formula  symmetry  functional  mean distance from the Bi site to its 5 nearest neighbours [Å]
MgBi2O6  C2/m  GGA-PBEsol  2.123